First-principles data

- HfZr$_2$CN$_2$ in Immm: DFT (PBEsol) heat of formation -1.65 eV atom⁻¹
- ZrTaSi in I4/mmm: r²SCAN+D3(BJ)-ATM mean atomic volume 18.0 Å³/atom
- Ti$_3$PbB in Pm$\bar{3}$m: optB88-vdW calculated electronic band gap 0.00 eV
- BaSr$_4$N$_2$Te$_2$ in C2/m: PBEsol0 (remark: without LO-TO splitting) maximum zone-center phonon frequency (no LO-TO splitting) 461 cm⁻¹
- YSi2 in C2/m: r²SCAN+SOC electronic density of states near the Fermi level (within about 0.2 eV) 0.344 states/eV per atom
- Ca2RhPdZn in Cm: HSE06 hybrid DFT electronic density of states near the Fermi level (within about 0.4 eV) 0.307 states/eV per atom
- ordered Cd$_{0.4}$Hg$_{0.6}$Te in R3m, -3% (0001) biaxial strain, out-of-plane dimension fixed: optB88-vdW E$_{strain}$ 19.32 meV atom⁻¹, average of the two in-plane principal stresses (tension taken as positive) -2.933 GPa
- C15 TiCo$_2$ in Fd$\bar{3}$m: DFT (PBEsol) heat of formation -0.35 eV atom⁻¹
- SrPt$_4$In in F$\bar{4}$3m: DFT (PBEsol) lowest zone-center optical phonon frequency (negative if imaginary) 46.02 cm⁻¹, electron-phonon coupling constant λ 0.335, mean free path l$_e$ of conduction electrons at 300 K 7.222 nm
- MgCN$_2$ in R$\bar{3}$m, uniaxial [11$\bar{2}$0] strain of -3%, laterally clamped: MS1 E$_{strain}$ 5.807 meV atom⁻¹, axial stress under uniaxial loading (tensile positive) -5.079 GPa
- CdMn$_2$ZrO$_6$ in R3: r2SCAN meta-GGA (remark: without LO-TO splitting) maximum zone-center phonon frequency (no LO-TO splitting) 618 cm⁻¹
- NbGaBr$_6$ in R$\bar{3}$: TM m$_e$* 0.35 m₀
- InAl$_2$PAs$_2$ in I$\bar{4}$m2, -2% uniaxial strain parallel to [110]: DFT (PBEsol) E$_{strain}$ 1.929 meV atom⁻¹, axial stress under uniaxial loading (tensile positive) -1.265 GPa
- PbGe5 in P3m1: r2SCAN meta-GGA heat of formation 0.14 eV atom⁻¹
- In$_5$Al$_2$P$_4$As$_3$ in R3m: r2SCAN meta-GGA heat of formation -0.44 eV atom⁻¹
- Hg$_2$ZnSe$_2$Te in I$\bar{4}$m2: DFT (PBEsol) (remark: without LO-TO splitting) maximum zone-center phonon frequency (no LO-TO splitting) 190 cm⁻¹